Simulation summary

According to one-shot HSE06 on r2SCAN+rVV10 orbitals and geometries, an m-HfO2 (001) slab in vacuum (P21/c, 6 cation layers) (2×1 cell, bare, doped with 1 Ti for Hf per 53 Å² cell, dopants in the second cation layer) (remark: the same calculation in r2SCAN+rVV10 missed its lab check) has a ΔE_seg(Ti) referenced to the slab centre (favourable if < 0) of -0.170 eV per Ti.

According to LDA on r2SCAN+rVV10 geometries, an isolated slab with 6 metal-atom layers built from bulk ferroelectric Pca21 Hf0.5Zr0.5O2 in the (100) orientation (polar axis c, Hf and Zr in alternate planes, 1×2 cell, bare, doped with 1 Ti for Hf per 51 Å² cell, dopants in the second cation layer at the face with the lower vacuum level before doping) (remark: the same calculation in r2SCAN+rVV10 missed its lab check; the doped film is only metastable with the dopants in the middle) has a ΔE_seg(Ti) referenced to the slab centre (favourable if < 0) of 0.036 eV per Ti.

According to r2SCAN+rVV10, a t-ZrO2 (101) slab in vacuum (P42/nmc, 6 cation layers) (indexed on a 3.6 × 3.6 × 5.2 Å cell, bare, doped with 1 Ti for Zr per 45 Å² cell, dopants in the outermost cation layer) (remark: this method missed its lab check) has a ΔE_seg(Ti) referenced to the slab centre (favourable if < 0) of -0.004 eV per Ti.